Simulation summary

tetragonal rutile tin(IV) oxide, F atom occupying an O lattice site complexed with a Zn atom occupying a Sn lattice site, lowest-energy configuration for each charge state; hybrid DFT (HSE06) (remark: the supercell may bias an open shell's anisotropy; not checked against measurements); transition level above the valence band top at a hydrostatic volume change of -1.5% (0/-1) 0.951 eV; transition level above the valence band top at a hydrostatic volume change of +1.5% (0/-1) 0.971 eV; transition level above the valence band top at -2% biaxial strain in the (001) plane (0/-1) 0.943 eV; transition level above the valence band top at +2% biaxial strain in the (001) plane (0/-1) 0.980 eV; transition level above the valence band top at -1% strain under uniaxial stress along [100] (0/-1) 0.962 eV; transition level above the valence band top at +1% strain under uniaxial stress along [100] (0/-1) 0.965 eV
hafnon (hafnium(IV) silicate), N atom occupying an O lattice site complexed with antisite Si on the Hf sublattice, lowest-energy configuration for each charge state; hybrid DFT (HSE06) (remark: the supercell may bias an open shell's anisotropy; not checked against measurements); transition level above the valence band top at a hydrostatic volume change of -1.5% (0/-1) 2.610 eV; transition level above the valence band top at -2% biaxial strain in the (001) plane (0/-1) 2.775 eV; transition level above the valence band top at -1% strain under uniaxial stress along [100] in the most favourable orientation (0/-1) 2.542 eV
3C-SiC (F-43m), Al on Si's site next to Al on Si's site, in its lowest form at each charge; hybrid DFT (HSE06) (remark: not checked against measurements); transition level above the valence band top at a hydrostatic volume change of -1.5% (0/-1) 0.155 eV; transition level above the valence band top at a hydrostatic volume change of +1.5% (0/-1) 0.147 eV; transition level above the valence band top at -2% biaxial strain in the (001) plane in the most favourable orientation (0/-1) 0.149 eV; transition level above the valence band top at +2% biaxial strain in the (001) plane in the most favourable orientation (0/-1) 0.056 eV; transition level above the valence band top at -1% strain under uniaxial stress along [110] in the most favourable orientation (0/-1) 0.130 eV; transition level above the valence band top at +1% strain under uniaxial stress along [110] in the most favourable orientation (0/-1) 0.131 eV
diamond-cubic Ge (Fd-3m), In on Ge's site next to interstitial F, in its lowest form at each charge; hybrid DFT (HSE06) (remark: the pair may not be bound); transition level above the valence band top at a hydrostatic volume change of -1.5% (0/-2) 0.566 eV; transition level above the valence band top at a hydrostatic volume change of +1.5% (0/-2) 0.612 eV; transition level above the valence band top at -2% biaxial strain in the (001) plane in the most favourable orientation (0/-2) 0.456 eV; transition level above the valence band top at -1% strain under uniaxial stress along [110] in the most favourable orientation (0/-2) 0.520 eV
zircon (ZrSiO4), P atom occupying a Si lattice site complexed with a P atom occupying a Si lattice site, lowest-energy configuration for each charge state; hybrid DFT (HSE06) (remark: the pair may not be bound; not checked against measurements); transition level above the valence band top at a hydrostatic volume change of -1.5% (0/-2) 5.931 eV; transition level above the valence band top at a hydrostatic volume change of +1.5% (0/-2) 5.771 eV; transition level above the valence band top at -2% biaxial strain in the (001) plane (0/-2) 5.888 eV; transition level above the valence band top at +2% biaxial strain in the (001) plane (0/-2) 5.802 eV; transition level above the valence band top at -1% strain under uniaxial stress along [100] in the most favourable orientation (0/-2) 5.858 eV; transition level above the valence band top at +1% strain under uniaxial stress along [100] in the most favourable orientation (0/-2) 5.843 eV
ferroelectric orthorhombic hafnium(IV) oxide, C atom occupying an O lattice site complexed with a Sc atom occupying a Hf lattice site, lowest-energy configuration for each charge state; hybrid DFT (HSE06) (remark: the supercell may bias an open shell's anisotropy; not checked against measurements); transition level above the valence band top at a hydrostatic volume change of -1.5% (+3/+2) 2.778 eV; transition level above the valence band top at a hydrostatic volume change of +1.5% (+3/+2) 2.932 eV; transition level above the valence band top at -2% biaxial strain in the (001) plane (+3/+2) 2.719 eV; transition level above the valence band top at +2% biaxial strain in the (001) plane (+3/+2) 2.972 eV; transition level above the valence band top at -1% strain under uniaxial stress along [100] (+3/+2) 2.794 eV; transition level above the valence band top at +1% strain under uniaxial stress along [100] (+3/+2) 2.913 eV
gallium mononitride, Li atom occupying a Ga lattice site complexed with a Zn atom occupying a Ga lattice site, lowest-energy configuration for each charge state; hybrid DFT (HSE06) (remark: the pair may not be bound; not checked against measurements); transition level above the valence band top at a hydrostatic volume change of -1.5% (-2/-3) 2.052 eV; transition level above the valence band top at a hydrostatic volume change of +1.5% (-2/-3) 2.029 eV; transition level above the valence band top at -2% biaxial strain in the (001) plane (-2/-3) 2.016 eV; transition level above the valence band top at +2% biaxial strain in the (001) plane (-2/-3) 1.927 eV; transition level above the valence band top at -1% strain under uniaxial stress along [100] in the most favourable orientation (-2/-3) 2.003 eV; transition level above the valence band top at +1% strain under uniaxial stress along [100] in the most favourable orientation (-2/-3) 2.016 eV